Computed values

With DFT-r2SCAN, we obtain for NiPdGa [C2/m] an atomic volume of 13.1 Å³/atom.
With r²SCAN+U, we obtain for Co16GeO3(CO3)15 [R32] a formation energy from the elements of -1.51 eV atom⁻¹.
With DFT-r2SCAN, we obtain for the bromine interstitial in Zr5N6 [C2/m] a relaxation volume of one Br interstitial of 12.5 Å³ and a change in total magnetization of the cell upon insertion of one Br atom of 0.00 μB.
With DFT-r2SCAN, we obtain for a (101)-oriented surface of Ag2MgGeSe4 [I-4] a surface energy per unit area of 0.36 J m⁻².
With r²SCAN+rVV10, we obtain for a (001)-oriented surface of Sn16(AsF3)(BF4)7F25 [Cm] a surface energy per unit area of 0.19 J m⁻².
Calculations on a (01-15)-oriented surface of Li8Pb3 [R-3m] with DFT-r2SCAN yield a surface energy per unit area of 0.65 J m⁻².
Calculations on CaFe2P2 [I4/mmm] with r²SCAN+rVV10 yield a particle elongation (Gibbs–Wulff construction) of 1, a flatness of the equilibrium crystal habit of 1.57, a mean specific surface energy of the Wulff polyhedron of 1.169 J m⁻² and an E_f of a 5 nm nanoparticle of -0.608 eV atom⁻¹.
With r²SCAN+rVV10, we obtain for ordered Ga0.2Al0.8Sb [Imm2] a formation energy from the elements of -0.23 eV atom⁻¹.